DFT results

## cluster of 2 Mg atoms on Ag(111), lowest in energy among the flat-lying isomers
r²SCAN+rVV10 results
d_min(Mg-Mg) in the cluster: 3.20 Å
shortest interatomic distance to Ag in the surface: 2.70 Å
cluster net charge from Bader analysis: 1.87 e
cluster net spin magnetic moment from Hirshfeld analysis: 0.0 Bohr magnetons
cluster–substrate binding energy excluding the relaxation of the detached cluster (positive = bound): 3.04 eV

## 4-atom Mg cluster on α-cristobalite SiO₂(101) at 4.9 F nm⁻², lowest-energy 3D or upright configuration
r²SCAN+rVV10 results
d_min(Mg-Mg) in the cluster: 3.03 Å
shortest interatomic distance to F in the surface: 3.37 Å
cluster net charge from Bader analysis: 0.15 e
cluster net spin magnetic moment from Hirshfeld analysis: 0.0 Bohr magnetons
cluster–substrate binding energy excluding the relaxation of the detached cluster (positive = bound): 0.28 eV